compound	system	functional	remark	E_a from the adsorbed state [eV]	E_TS − E(separated reactants) [eV]	energy barrier of the reverse surface reaction, from adsorbed products [eV]
α-cristobalite SiO2(101) with 4.9 single Si-OH groups per nm²	reaction O-Mo(NtBu)2(NMe2)* + NH3 → O-Mo(NtBu)2(NH2)* + HNMe2 (co-reactant's ligand exchange; following O-H* + Mo(NtBu)2(NMe2)2 → O-Mo(NtBu)2(NMe2)* + HNMe2; the grafted Mo is bonded to one O of the surface), 1.63 nm² surface cell	ωB97M-V//r²SCAN+rVV10	r2SCAN+rVV10 missed its lab check on barriers; a higher saddle may lie on the way; a lower path may exist	1.12	0.53	0.88